Relaxed structures from a DFT study of the etch step (*N)SiF3 + HF(g) → *NH + SiF4(g) (HF breaking the last Si-N back bond, with a neighbouring group of the surface as the proton's relay; once the site has reacted with 2 HF) on amorphous Si3N4 with 4.3 NH2 and 4.3 NH per nm²

They can include metastable forms, forms that only their symmetry keeps from distorting, and reference structures, such as a clean host or a free molecule. Many lattices were held, and may come from another functional. Learned potentials proposed many of the starting structures, and made any amorphous part.

A slab (29 H, 45 N and 30 Si atoms), relaxed in r2SCAN+rVV10 with the first 39 atoms held:
104
Lattice="10.7284 0 0 0.5929 10.8538 0 0 0 25" pbc="T T F"
H 2.188 4.547 6
H 5.754 2.33 6.18
H 10.494 4.261 6.169
H 3.997 7.335 6.398
H 6.981 8.052 6.418
H 3.483 2.948 6.589
H 6.258 10.457 6.727
H 5.228 4.859 6.786
Si 1.007 4.577 6.898
H 1.956 8.568 7.009
H 10.335 1.802 7.179
N 3.734 6.919 7.282
Si 5.192 1.868 7.478
N 3.711 2.662 7.536
N 8.811 6.255 7.483
H 2.967 10.382 7.474
N 5.474 0.144 7.553
H 8.732 0.884 7.606
H 11.187 8.916 7.608
N 0.959 6.191 7.706
Si 7.428 7.49 7.714
N 8.138 0.096 7.828
Si 4.791 5.75 7.882
Si 2.231 7.385 7.867
N 10.335 8.554 8.019
N 1.193 3.546 8.275
Si 10.277 6.88 8.401
N 3.258 10.443 8.433
Si 10.619 2.415 8.501
N 6.178 6.616 8.522
Si 6.697 0.455 8.707
N 6.376 2.136 8.839
Si 2.889 3.427 8.774
Si 9.291 9.658 8.783
Si 8.696 4.95 8.914
N 7.897 8.588 8.904
N 9.094 3.269 8.985
N 3.942 4.813 9.137
N 2.371 7.853 9.543
Si 2.255 0.788 9.648
N 0.535 1.141 9.586
Si 3.494 9.264 9.636
Si 7.467 3.046 9.831
N 9.798 5.972 9.777
N 7.278 4.748 9.873
N 3.057 2.268 10.014
N 4.993 8.621 9.983
Si 6.659 8.911 10.057
Si 6.447 6.201 10.205
N 9.681 10.421 10.318
N 7.122 10.535 10.346
Si 3.945 5.078 10.825
Si 10.516 0.273 10.913
N 3.428 10.556 10.854
Si 1.979 7.058 11.096
N 7.114 7.556 11.067
N 5.04 6.271 11.243
N 2.315 5.337 11.296
Si 10.039 5.787 11.428
N 7.698 2.548 11.472
N 4.724 3.762 11.525
Si 8.444 10.332 11.52
Si 3.692 2.446 11.611
Si 4.708 7.919 11.583
N 11.115 7.102 11.719
N 10.497 4.142 11.776
N 0.994 9.789 11.795
N 3.057 7.959 12.139
N 10.2 1.398 12.161
Si 9.34 2.866 12.246
N 4.745 1.256 12.262
Si 4.471 10.633 12.268
H 5.146 3.997 12.422
Si 1.406 4.255 12.371
N 8.968 8.878 12.442
Si 6.442 1.793 12.548
N 8.766 6.045 12.537
Si 10.659 8.594 12.476
N 5.43 9.217 12.471
N 2.32 2.811 12.592
Si 7.926 7.514 12.555
N 7.392 0.414 12.89
Si 2.207 9.284 12.939
H 10.266 0.955 13.069
H 8.623 5.343 13.254
H 5.688 9.023 13.437
H 2.296 2.504 13.555
N 3.326 10.415 13.579
H 7.853 10.69 13.709
N 6.194 2.882 13.855
N 9.066 3.249 13.926
N 0.901 8.704 13.941
H 2.275 0.354 14.012
N 1.219 4.836 14.003
N 7.027 7.564 14.045
H 0.599 5.632 14.103
H 6.968 3.426 14.213
H 9.922 3.603 14.35
H 6.513 6.723 14.282
H 8.705 2.493 14.497
H 2.078 5.042 14.501
H 5.499 2.661 14.551
H 1.014 7.946 14.602
H 7.582 7.837 14.847

A slab (4 F, 29 H, 45 N and 31 Si atoms), relaxed in r2SCAN+rVV10 with the first 39 atoms held:
109
Lattice="10.7284 0 0 0.5929 10.8538 0 0 0 25" pbc="T T F"
H 2.188 4.547 6
H 5.754 2.33 6.18
H 10.494 4.261 6.169
H 3.997 7.335 6.398
H 6.981 8.052 6.418
H 3.483 2.948 6.589
H 6.258 10.457 6.727
H 5.228 4.859 6.786
Si 1.007 4.577 6.898
H 1.956 8.568 7.009
H 10.335 1.802 7.179
N 3.734 6.919 7.282
Si 5.192 1.868 7.478
N 3.711 2.662 7.536
N 8.811 6.255 7.483
H 2.967 10.382 7.474
N 5.474 0.144 7.553
H 8.732 0.884 7.606
H 11.187 8.916 7.608
N 0.959 6.191 7.706
Si 7.428 7.49 7.714
N 8.138 0.096 7.828
Si 4.791 5.75 7.882
Si 2.231 7.385 7.867
N 10.335 8.554 8.019
N 1.193 3.546 8.275
Si 10.277 6.88 8.401
N 3.258 10.443 8.433
Si 10.619 2.415 8.501
N 6.178 6.616 8.522
Si 6.697 0.455 8.707
N 6.376 2.136 8.839
Si 2.889 3.427 8.774
Si 9.291 9.658 8.783
Si 8.696 4.95 8.914
N 7.897 8.588 8.904
N 9.094 3.269 8.985
N 3.942 4.813 9.137
N 2.371 7.853 9.543
Si 2.261 0.787 9.637
N 0.541 1.15 9.588
Si 3.488 9.261 9.633
Si 7.472 3.043 9.835
N 9.799 5.97 9.787
N 7.27 4.745 9.863
N 3.09 2.244 9.986
N 4.985 8.627 9.98
Si 6.653 8.913 10.049
Si 6.444 6.199 10.208
N 7.108 10.535 10.34
N 9.66 10.45 10.312
Si 3.916 5.099 10.822
Si 10.497 0.286 10.898
N 3.408 10.549 10.863
Si 1.952 7.085 11.088
N 7.091 7.567 11.068
N 2.277 5.373 11.24
N 5.03 6.273 11.232
N 7.696 2.555 11.476
Si 10.01 5.809 11.451
Si 8.424 10.35 11.518
Si 3.626 2.438 11.625
N 4.573 3.802 11.645
Si 4.71 7.92 11.581
N 0.983 9.789 11.747
N 11.1 7.116 11.75
N 10.49 4.183 11.873
N 3.049 7.967 12.137
N 4.738 1.266 12.225
N 10.225 1.419 12.163
Si 4.488 10.645 12.24
Si 9.327 2.884 12.309
Si 1.434 4.285 12.336
N 8.957 8.901 12.428
H 1.433 2.044 12.457
N 2.178 2.747 12.527
H 5.078 4.003 12.507
N 8.683 6.028 12.504
Si 10.642 8.621 12.484
N 5.418 9.224 12.477
Si 6.429 1.817 12.559
Si 7.912 7.532 12.553
N 7.379 0.43 12.886
Si 2.193 9.318 12.892
H 10.238 0.951 13.065
H 8.911 5.658 13.426
H 5.735 9.019 13.425
N 3.267 10.511 13.523
H 7.871 10.722 13.721
N 6.141 2.895 13.857
N 1.577 5.072 13.943
H 2.115 5.935 13.885
N 0.904 8.776 13.927
N 9.03 3.123 13.98
N 7.045 7.622 14.056
H 6.957 3.336 14.266
H 6.584 6.763 14.339
H 5.431 2.639 14.529
H 9.523 3.854 14.481
H 0.365 5.424 14.549
H 8.86 2.321 14.571
H 2.058 4.453 14.591
H 0.955 8.076 14.656
H 7.62 7.935 14.83
Si 2.435 0.442 14.974
F 10.166 5.674 14.992
F 1.073 1.24 15.068
F 3.593 1.482 15.264
F 3.014 10.31 16.206
